Relaxed structures from a DFT study of the etch step (*Ge)3Ge(OH) + H2O(g) + H2O(g) → (*Ge)2Ge(OH)2 + *GeH + H2O(g) (H2O breaking the Ge-Ge back bond, with a second H2O as the proton's relay) on Ge(111), with one H on each top Ge atom

They can include metastable forms, forms that only their symmetry keeps from distorting, and reference structures, such as a clean host or a free molecule. Many lattices were held, and may come from another functional. Learned potentials proposed many of the starting structures, and made any amorphous part.

A slab (54 Ge, 22 H and 3 O atoms), relaxed in r2SCAN+rVV10 with the first 27 atoms held:
79
Lattice="11.9997 0 0 -5.9999 10.3921 0 0 0 27.5" pbc="T T F"
H 0 0 6
H 4 0 6
H 8 0 6
H -2 3.464 6
H 2 3.464 6
H 6 3.464 6
H -4 6.928 6
H 0 6.928 6
H 4 6.928 6
Ge 0 0 7.541
Ge 4 0 7.541
Ge 8 0 7.541
Ge -2 3.464 7.541
Ge 2 3.464 7.541
Ge 6 3.464 7.541
Ge -4 6.928 7.541
Ge 0 6.928 7.541
Ge 4 6.928 7.541
Ge 0 2.309 8.358
Ge 4 2.309 8.358
Ge 8 2.309 8.358
Ge -2 5.773 8.358
Ge 2 5.773 8.358
Ge 6 5.773 8.358
Ge -4 9.237 8.358
Ge 0 9.237 8.358
Ge 4 9.237 8.358
Ge -0.003 2.309 10.797
Ge 4 2.309 10.789
Ge 8.005 2.306 10.795
Ge -1.997 5.771 10.795
Ge 1.998 5.775 10.797
Ge 6 5.778 10.797
Ge -4 9.239 10.796
Ge 0.001 9.241 10.791
Ge 4.005 9.238 10.801
Ge 2.002 1.157 11.606
Ge 6.001 1.157 11.607
Ge 10.003 1.151 11.631
Ge 0.003 4.616 11.622
Ge 4.001 4.616 11.605
Ge 8.001 4.617 11.607
Ge -1.996 8.083 11.603
Ge 2.002 8.086 11.615
Ge 6.004 8.083 11.633
Ge 1.998 1.154 14.044
Ge 6.002 1.154 14.047
Ge 4.001 4.59 14.046
Ge 8.006 4.608 14.05
Ge -1.987 8.088 14.043
Ge 10.004 1.146 14.08
Ge 0.005 4.617 14.067
Ge 1.989 8.091 14.06
Ge 6.002 8.083 14.085
Ge 4 0.003 14.831
Ge 6.007 3.458 14.842
Ge -3.979 6.921 14.818
Ge 0.001 6.927 14.849
Ge 3.984 6.896 14.809
Ge 0.014 0.002 14.861
Ge 7.994 0.003 14.856
Ge -1.994 3.46 14.852
Ge 2.004 3.455 14.852
H 0.068 0.028 16.405
H 7.945 0.017 16.4
H 2.019 3.444 16.399
H -2.002 3.467 16.402
H 6.007 3.455 16.391
H -3.911 6.9 16.373
H -0.009 6.936 16.398
H -2.003 10.383 16.382
O 3.934 6.74 16.61
H 3.685 7.603 17.008
H 5.495 6.941 17.667
O 3.998 9.207 17.783
H 6.911 7.516 17.857
H 4.839 8.829 18.12
O 6.041 7.484 18.27
H 3.518 9.524 18.553

A slab (54 Ge, 22 H and 3 O atoms), relaxed in r2SCAN+rVV10 with the first 27 atoms held:
79
Lattice="11.9997 0 0 -5.9999 10.3921 0 0 0 27.5" pbc="T T F"
H 0 0 6
H 4 0 6
H 8 0 6
H -2 3.464 6
H 2 3.464 6
H 6 3.464 6
H -4 6.928 6
H 0 6.928 6
H 4 6.928 6
Ge 0 0 7.541
Ge 4 0 7.541
Ge 8 0 7.541
Ge -2 3.464 7.541
Ge 2 3.464 7.541
Ge 6 3.464 7.541
Ge -4 6.928 7.541
Ge 0 6.928 7.541
Ge 4 6.928 7.541
Ge 0 2.309 8.358
Ge 4 2.309 8.358
Ge 8 2.309 8.358
Ge -2 5.773 8.358
Ge 2 5.773 8.358
Ge 6 5.773 8.358
Ge -4 9.237 8.358
Ge 0 9.237 8.358
Ge 4 9.237 8.358
Ge -3.946 9.266 10.749
Ge -0.008 2.314 10.797
Ge 4.004 2.343 10.814
Ge 7.991 2.309 10.796
Ge -2.003 5.76 10.799
Ge 1.995 5.766 10.819
Ge 6.001 5.767 10.8
Ge 0.025 9.225 10.806
Ge 3.998 9.236 10.795
Ge 6.06 8.113 11.476
Ge 5.993 1.147 11.609
Ge 2.002 1.161 11.587
Ge 9.991 1.151 11.61
Ge 7.995 4.611 11.636
Ge -1.99 8.073 11.588
Ge -0.006 4.614 11.653
Ge 3.997 4.653 11.706
Ge 2.024 8.059 11.678
Ge 6.119 8.126 13.867
Ge 1.966 1.11 14.015
Ge 5.955 1.128 14.046
Ge -2.064 8.052 14.012
Ge 9.95 1.136 14.053
Ge -0.022 4.596 14.106
Ge 7.957 4.582 14.085
H 4.788 7.376 14.096
Ge 1.909 8.072 14.145
Ge 3.965 4.538 14.188
Ge 7.966 6.9 14.828
Ge -2.044 10.347 14.817
Ge 5.963 10.364 14.783
Ge 1.943 3.362 14.885
Ge 5.989 3.401 14.911
Ge 9.969 3.438 14.862
Ge -0.114 6.919 14.866
Ge 1.951 10.389 14.871
Ge 3.385 6.586 15.438
H 4.958 8.131 16.321
H 5.997 10.271 16.334
H 7.961 0.045 16.42
H 1.912 3.212 16.418
H 6.037 3.338 16.448
H 9.963 3.413 16.411
H -0.223 6.972 16.406
H 7.928 7.009 16.365
H -2.053 10.34 16.367
O 2.31 5.841 16.685
O 4.452 7.387 16.673
H 5.592 6.223 17.516
H 2.313 6.396 17.474
O 6.22 5.545 17.829
H 6.14 5.559 18.786

A slab (54 Ge, 22 H and 3 O atoms), relaxed in r2SCAN+rVV10 with the first 27 atoms held:
79
Lattice="11.9997 0 0 -5.9999 10.3921 0 0 0 27.5" pbc="T T F"
H 0 0 6
H 4 0 6
H 8 0 6
H -2 3.464 6
H 2 3.464 6
H 6 3.464 6
H -4 6.928 6
H 0 6.928 6
H 4 6.928 6
Ge 0 0 7.541
Ge 4 0 7.541
Ge 8 0 7.541
Ge -2 3.464 7.541
Ge 2 3.464 7.541
Ge 6 3.464 7.541
Ge -4 6.928 7.541
Ge 0 6.928 7.541
Ge 4 6.928 7.541
Ge 0 2.309 8.358
Ge 4 2.309 8.358
Ge 8 2.309 8.358
Ge -2 5.773 8.358
Ge 2 5.773 8.358
Ge 6 5.773 8.358
Ge -4 9.237 8.358
Ge 0 9.237 8.358
Ge 4 9.237 8.358
Ge 0.001 2.315 10.796
Ge 3.998 2.309 10.791
Ge 8 2.306 10.793
Ge -1.997 5.765 10.797
Ge 1.998 5.775 10.8
Ge 6 5.77 10.796
Ge -3.998 9.235 10.789
Ge -0.002 9.232 10.794
Ge 3.998 9.235 10.796
Ge 2 1.15 11.603
Ge 5.998 1.151 11.603
Ge 10.004 1.154 11.609
Ge 0.005 4.619 11.637
Ge 3.999 4.616 11.617
Ge 8 4.613 11.614
Ge -2.001 8.075 11.605
Ge 2.001 8.083 11.627
Ge 6.003 8.081 11.606
Ge 2 1.151 14.04
Ge 5.994 1.155 14.044
Ge -1.995 8.076 14.044
Ge 6.026 8.09 14.048
Ge 10.008 1.156 14.052
Ge 0.006 4.618 14.088
Ge 4.001 4.597 14.063
Ge 8.001 4.616 14.058
Ge 2.001 8.075 14.077
Ge 0.007 -0.001 14.841
Ge 7.999 0.006 14.818
Ge 6.007 3.456 14.849
Ge -3.988 6.924 14.845
Ge 4.037 6.921 14.811
Ge -2 10.385 14.825
Ge 2.004 3.445 14.856
Ge 10 3.46 14.854
Ge -0.004 6.931 14.862
H 0.016 0.001 16.39
H 7.991 0.065 16.373
H 2.022 3.381 16.399
H 6.012 3.439 16.399
H 9.99 3.446 16.403
H -3.981 6.929 16.393
H -0.04 6.963 16.407
H -1.994 10.385 16.377
O 4.172 6.966 16.613
H 3.566 6.299 17.007
H 3.161 8.187 17.654
O 2.072 5.698 17.826
H 1.916 9.07 17.86
H 1.931 6.616 18.143
O 2.414 8.351 18.263
H 2.167 5.158 18.616

A slab (54 Ge, 22 H and 3 O atoms), relaxed in r2SCAN+rVV10 with the first 27 atoms held:
79
Lattice="11.9997 0 0 -5.9999 10.3921 0 0 0 27.5" pbc="T T F"
H 0 0 6
H 4 0 6
H 8 0 6
H -2 3.464 6
H 2 3.464 6
H 6 3.464 6
H -4 6.928 6
H 0 6.928 6
H 4 6.928 6
Ge 0 0 7.541
Ge 4 0 7.541
Ge 8 0 7.541
Ge -2 3.464 7.541
Ge 2 3.464 7.541
Ge 6 3.464 7.541
Ge -4 6.928 7.541
Ge 0 6.928 7.541
Ge 4 6.928 7.541
Ge 0 2.309 8.358
Ge 4 2.309 8.358
Ge 8 2.309 8.358
Ge -2 5.773 8.358
Ge 2 5.773 8.358
Ge 6 5.773 8.358
Ge -4 9.237 8.358
Ge 0 9.237 8.358
Ge 4 9.237 8.358
Ge 0.006 2.307 10.793
Ge 4 2.312 10.796
Ge 8.003 2.307 10.793
Ge -2.001 5.769 10.793
Ge 2.002 5.772 10.799
Ge 5.998 5.769 10.795
Ge -4.001 9.241 10.79
Ge 0.003 9.232 10.795
Ge 3.997 9.231 10.797
Ge 2.005 1.154 11.623
Ge 6.002 1.151 11.605
Ge 10.006 1.15 11.605
Ge 0.002 4.614 11.609
Ge 4.001 4.618 11.63
Ge 7.999 4.614 11.613
Ge -2.002 8.081 11.596
Ge 2 8.077 11.634
Ge 6.004 8.08 11.605
Ge 6 1.16 14.048
Ge 10.016 1.154 14.047
Ge 0.003 4.607 14.05
Ge -2.006 8.076 14.032
Ge 6.016 8.088 14.044
Ge 1.999 1.158 14.07
Ge 4.002 4.619 14.08
Ge 7.997 4.614 14.056
Ge 1.999 8.068 14.087
Ge 8.008 0.004 14.813
Ge -1.998 3.461 14.839
Ge -3.997 6.926 14.837
Ge -0.02 6.914 14.823
Ge -1.992 10.381 14.826
Ge 2.003 3.465 14.861
Ge 6.001 3.46 14.855
Ge 4.035 6.941 14.858
Ge -5.993 10.383 14.852
H 8.037 0.072 16.373
H 6.022 3.434 16.404
H -1.991 3.454 16.389
H 1.99 3.456 16.409
H -3.982 6.934 16.386
H -0.093 6.885 16.367
H -1.967 10.36 16.383
H 6.002 10.384 16.399
O 4.23 7.054 16.626
H 3.416 6.788 17.112
H 1.121 9.477 17.629
H -0.259 8.845 17.8
O 1.964 6.425 18.017
H 1.459 7.259 18.122
O 0.627 8.854 18.182
H 2.198 6.152 18.909

A slab (54 Ge, 22 H and 3 O atoms), relaxed in r2SCAN+rVV10 with the first 27 atoms held:
79
Lattice="11.9997 0 0 -5.9999 10.3921 0 0 0 27.5" pbc="T T F"
H 0 0 6
H 4 0 6
H 8 0 6
H -2 3.464 6
H 2 3.464 6
H 6 3.464 6
H -4 6.928 6
H 0 6.928 6
H 4 6.928 6
Ge 0 0 7.541
Ge 4 0 7.541
Ge 8 0 7.541
Ge -2 3.464 7.541
Ge 2 3.464 7.541
Ge 6 3.464 7.541
Ge -4 6.928 7.541
Ge 0 6.928 7.541
Ge 4 6.928 7.541
Ge 0 2.309 8.358
Ge 4 2.309 8.358
Ge 8 2.309 8.358
Ge -2 5.773 8.358
Ge 2 5.773 8.358
Ge 6 5.773 8.358
Ge -4 9.237 8.358
Ge 0 9.237 8.358
Ge 4 9.237 8.358
Ge 0 2.313 10.795
Ge 3.999 2.314 10.794
Ge 7.999 2.31 10.79
Ge -1.998 5.77 10.794
Ge 2.002 5.776 10.795
Ge 5.999 5.777 10.799
Ge -4.006 9.237 10.799
Ge -0.001 9.239 10.79
Ge 4.003 9.233 10.798
Ge 2.001 1.156 11.611
Ge 6 1.156 11.607
Ge 9.999 1.153 11.603
Ge 0.005 4.62 11.617
Ge 4.002 4.62 11.62
Ge 8 4.616 11.608
Ge -1.999 8.082 11.6
Ge 1.998 8.084 11.609
Ge 6 8.08 11.642
Ge 6.02 1.162 14.05
Ge 9.997 1.154 14.042
Ge 8.005 4.613 14.049
Ge -1.984 8.07 14.038
Ge 2 8.084 14.047
Ge 2.002 1.163 14.056
Ge 0.008 4.617 14.061
Ge 4.008 4.622 14.065
Ge 6.013 8.079 14.097
Ge 0 0.01 14.835
Ge -1.993 3.459 14.835
Ge 6.006 3.466 14.849
Ge -3.973 6.917 14.839
Ge 0.014 6.928 14.844
Ge -1.984 10.388 14.8
Ge 2.007 10.384 14.844
Ge 2.013 3.467 14.852
Ge 3.989 6.934 14.859
H 8.009 0 16.393
H -0.026 0.05 16.387
H 2.009 3.447 16.402
H 6.021 3.454 16.399
H 10.004 3.451 16.386
H -3.911 6.891 16.385
H -0.001 6.938 16.392
H -1.954 10.387 16.362
O 3.79 6.926 16.629
H 4.608 7.179 17.11
H -3.238 9.413 17.44
H 6.747 8.181 18.046
O 5.997 7.556 18.1
O -3.944 9.398 18.101
H -4.319 10.285 18.067
H 6.237 6.918 18.776

A slab (54 Ge, 22 H and 3 O atoms), relaxed in r2SCAN+rVV10 with the first 27 atoms held:
79
Lattice="11.9997 0 0 -5.9999 10.3921 0 0 0 27.5" pbc="T T F"
H 0 0 6
H 4 0 6
H 8 0 6
H -2 3.464 6
H 2 3.464 6
H 6 3.464 6
H -4 6.928 6
H 0 6.928 6
H 4 6.928 6
Ge 0 0 7.541
Ge 4 0 7.541
Ge 8 0 7.541
Ge -2 3.464 7.541
Ge 2 3.464 7.541
Ge 6 3.464 7.541
Ge -4 6.928 7.541
Ge 0 6.928 7.541
Ge 4 6.928 7.541
Ge 0 2.309 8.358
Ge 4 2.309 8.358
Ge 8 2.309 8.358
Ge -2 5.773 8.358
Ge 2 5.773 8.358
Ge 6 5.773 8.358
Ge -4 9.237 8.358
Ge 0 9.237 8.358
Ge 4 9.237 8.358
Ge 0.001 2.309 10.793
Ge 4.002 2.316 10.799
Ge 8 2.318 10.798
Ge -2.006 5.768 10.796
Ge 2.007 5.765 10.798
Ge 6.005 5.767 10.805
Ge -3.995 9.24 10.791
Ge -0.001 9.241 10.781
Ge 4.009 9.239 10.793
Ge 2.003 1.156 11.611
Ge 6.003 1.152 11.602
Ge 10 1.156 11.608
Ge 0 4.618 11.607
Ge -1.992 8.081 11.594
Ge 2 8.083 11.582
Ge 6.009 8.079 11.614
Ge 4.006 4.62 11.651
Ge 8.001 4.618 11.653
Ge 5.997 1.157 14.037
Ge 10.004 1.157 14.049
Ge -0.001 4.613 14.047
Ge -1.997 8.085 14.026
Ge 1.976 8.091 14.014
Ge 2.006 1.154 14.051
Ge 4.004 4.586 14.113
Ge 7.997 4.624 14.108
Ge 6.032 8.085 14.062
Ge 0.005 0.003 14.835
Ge 8 0 14.817
Ge -0.004 6.926 14.822
Ge 3.989 6.941 14.764
Ge -1.992 10.386 14.828
Ge 6.015 3.439 14.886
Ge -1.994 3.461 14.855
Ge 1.981 3.452 14.862
Ge -3.969 6.94 14.867
H 0.003 0.012 16.386
H 6.013 3.311 16.419
H -1.96 3.441 16.404
H 1.943 3.422 16.404
H 0.01 6.943 16.373
H -3.885 7.026 16.401
H -1.986 10.373 16.377
H 2.007 10.362 16.372
O 3.917 7.001 16.614
H 3.553 7.846 16.905
H 5.761 6.451 17.307
O 6.359 5.726 17.537
H 3.619 5.455 17.598
H 5.74 5.084 17.917
O 3.789 4.584 18.004
H 3.195 4.526 18.757

A slab (54 Ge, 20 H and 2 O atoms), relaxed in r2SCAN+rVV10 with the first 27 atoms held:
76
Lattice="11.9997 0 0 -5.9999 10.3921 0 0 0 27.5" pbc="T T F"
H 0 0 6
H 4 0 6
H 8 0 6
H -2 3.464 6
H 2 3.464 6
H 6 3.464 6
H -4 6.928 6
H 0 6.928 6
H 4 6.928 6
Ge 0 0 7.541
Ge 4 0 7.541
Ge 8 0 7.541
Ge -2 3.464 7.541
Ge 2 3.464 7.541
Ge 6 3.464 7.541
Ge -4 6.928 7.541
Ge 0 6.928 7.541
Ge 4 6.928 7.541
Ge 0 2.309 8.358
Ge 4 2.309 8.358
Ge 8 2.309 8.358
Ge -2 5.773 8.358
Ge 2 5.773 8.358
Ge 6 5.773 8.358
Ge -4 9.237 8.358
Ge 0 9.237 8.358
Ge 4 9.237 8.358
Ge 3.999 2.248 10.748
Ge -0.009 2.316 10.796
Ge 8.009 2.313 10.796
Ge -2.001 5.783 10.795
Ge 1.999 5.78 10.797
Ge 6 5.776 10.797
Ge -4.024 9.216 10.814
Ge 0.024 9.221 10.812
Ge 4.003 9.246 10.816
Ge 4.001 4.551 11.477
Ge 1.993 1.149 11.588
Ge 6.009 1.151 11.589
Ge -0.001 4.628 11.612
Ge 8.003 4.625 11.613
Ge -1.998 8.093 11.619
Ge 10.002 1.162 11.651
Ge 2.035 8.075 11.688
Ge 5.968 8.071 11.697
Ge 4.016 4.502 13.868
Ge 2.019 1.213 14.014
Ge 5.994 1.22 14.016
Ge 10.006 1.185 14.103
Ge -0.007 4.675 14.056
Ge 8.013 4.672 14.057
H 4.009 6.027 14.095
Ge -1.999 8.137 14.062
Ge 1.974 8.163 14.16
Ge 6.029 8.158 14.173
Ge 4.009 0.066 14.823
Ge 2.006 3.514 14.791
Ge 6.009 3.514 14.809
Ge 0.06 0.102 14.88
Ge 7.952 0.101 14.872
Ge -1.995 3.505 14.852
Ge -3.972 6.969 14.884
Ge -0.019 6.974 14.879
Ge 3.996 7.628 15.47
H 2.102 3.527 16.341
H 4.008 0.075 16.373
H 0.172 0.202 16.413
H 7.853 0.182 16.409
H -1.991 3.525 16.401
H 5.917 3.516 16.354
H 3.602 5.48 16.366
H -3.917 6.925 16.431
H -0.058 6.93 16.427
O 3.939 6.32 16.698
O 4.066 8.955 16.691
H 3.845 8.58 17.552

A slab (54 Ge, 20 H and 2 O atoms), relaxed in r2SCAN+rVV10 with the first 27 atoms held:
76
Lattice="11.9997 0 0 -5.9999 10.3921 0 0 0 27.5" pbc="T T F"
H 0 0 6
H 4 0 6
H 8 0 6
H -2 3.464 6
H 2 3.464 6
H 6 3.464 6
H -4 6.928 6
H 0 6.928 6
H 4 6.928 6
Ge 0 0 7.541
Ge 4 0 7.541
Ge 8 0 7.541
Ge -2 3.464 7.541
Ge 2 3.464 7.541
Ge 6 3.464 7.541
Ge -4 6.928 7.541
Ge 0 6.928 7.541
Ge 4 6.928 7.541
Ge 0 2.309 8.358
Ge 4 2.309 8.358
Ge 8 2.309 8.358
Ge -2 5.773 8.358
Ge 2 5.773 8.358
Ge 6 5.773 8.358
Ge -4 9.237 8.358
Ge 0 9.237 8.358
Ge 4 9.237 8.358
Ge 4.003 2.24 10.749
Ge 0.003 2.322 10.793
Ge 8.007 2.321 10.796
Ge -2 5.785 10.798
Ge 2.012 5.767 10.798
Ge 5.989 5.769 10.8
Ge -4.025 9.216 10.816
Ge 0.032 9.215 10.816
Ge 4.006 9.244 10.814
Ge 4.002 4.53 11.504
Ge 1.995 1.149 11.597
Ge 6.014 1.147 11.595
Ge 10.008 1.168 11.62
Ge 0.003 4.633 11.617
Ge 8 4.633 11.617
Ge -1.996 8.095 11.622
Ge 2.043 8.064 11.686
Ge 5.969 8.067 11.694
Ge 4.003 4.545 13.902
Ge 2.026 1.255 14.03
Ge 5.968 1.255 14.028
H 4.003 6.082 13.999
Ge 10.016 1.209 14.062
Ge -0.001 4.681 14.062
Ge 8.008 4.681 14.062
Ge -1.999 8.143 14.064
Ge 1.981 8.16 14.16
Ge 6.03 8.177 14.167
Ge 3.999 0.07 14.836
Ge 7.952 0.12 14.806
Ge -1.996 3.518 14.847
Ge 2.013 3.551 14.833
Ge 5.996 3.55 14.831
Ge 0.062 0.121 14.857
Ge -3.976 6.98 14.888
Ge -0.02 6.981 14.884
Ge 4.01 7.599 15.462
H 4.007 0.075 16.386
H 0.094 0.187 16.401
H 7.935 0.174 16.365
H -1.993 3.505 16.398
H 2.082 3.532 16.377
H 5.932 3.521 16.374
O 4.092 6.072 16.412
H -3.924 6.939 16.435
H -0.057 6.943 16.432
H 3.512 9.476 16.824
O 4.016 8.66 16.927
H 4.031 6.333 17.341

A slab (54 Ge, 20 H and 2 O atoms), relaxed in r2SCAN+rVV10 with the first 27 atoms held:
76
Lattice="11.9997 0 0 -5.9999 10.3921 0 0 0 27.5" pbc="T T F"
H 0 0 6
H 4 0 6
H 8 0 6
H -2 3.464 6
H 2 3.464 6
H 6 3.464 6
H -4 6.928 6
H 0 6.928 6
H 4 6.928 6
Ge 0 0 7.541
Ge 4 0 7.541
Ge 8 0 7.541
Ge -2 3.464 7.541
Ge 2 3.464 7.541
Ge 6 3.464 7.541
Ge -4 6.928 7.541
Ge 0 6.928 7.541
Ge 4 6.928 7.541
Ge 0 2.309 8.358
Ge 4 2.309 8.358
Ge 8 2.309 8.358
Ge -2 5.773 8.358
Ge 2 5.773 8.358
Ge 6 5.773 8.358
Ge -4 9.237 8.358
Ge 0 9.237 8.358
Ge 4 9.237 8.358
Ge -3.944 9.269 10.749
Ge -0.009 2.315 10.797
Ge 4.007 2.344 10.813
Ge 7.99 2.304 10.795
Ge -1.999 5.762 10.797
Ge 1.993 5.768 10.816
Ge 6 5.772 10.797
Ge 0.029 9.226 10.811
Ge 3.996 9.235 10.797
Ge 6.061 8.116 11.478
Ge 5.992 1.148 11.619
Ge 9.991 1.15 11.612
Ge 2.003 1.165 11.586
Ge 7.996 4.611 11.616
Ge -1.989 8.075 11.589
Ge -0.005 4.614 11.654
Ge 3.995 4.655 11.694
Ge 2.025 8.058 11.687
Ge 6.113 8.13 13.87
Ge 1.964 1.109 14.011
Ge -2.055 8.053 14.016
Ge 5.958 1.126 14.06
Ge 9.952 1.132 14.057
Ge -0.017 4.598 14.107
Ge 7.965 4.578 14.06
H 4.788 7.377 14.106
Ge 3.954 4.557 14.169
Ge 1.92 8.067 14.158
Ge 7.965 6.894 14.81
Ge -2.048 10.349 14.821
Ge 5.965 10.364 14.793
Ge 1.95 3.36 14.878
Ge 5.981 3.418 14.883
Ge 9.973 3.438 14.854
Ge -0.108 6.919 14.875
Ge 1.955 10.386 14.879
Ge 3.395 6.583 15.465
H 6.003 10.277 16.342
H 7.97 0.048 16.427
H 1.924 3.214 16.412
H 6.041 3.392 16.43
H 9.956 3.423 16.403
H -0.231 6.97 16.411
H 7.914 6.976 16.354
H 5.114 7.929 16.373
H -2.059 10.346 16.37
O 2.263 5.867 16.677
O 4.493 7.272 16.708
H 2.522 6.184 17.551
